According to LDA, a W atom occupying a Re lattice site (W_Re) in K4Re2OCl10 (space group Fmmm, #69) (1 out of 4) (remark: not the ground state; doubtful: the moment doesn't fit the electron count, so bands are partly filled on this k-mesh) has a net spin moment of the cell of 4.527 μB and a largest spin moment on one atom of 1.463 μB.

According to LDA, Sn substituting for Co (6-fold site) in Ti4Co7Ge6 (space group Im-3m) (1 in 14) (remark: doubtful) has a net spin moment of the cell of 0.025 μB.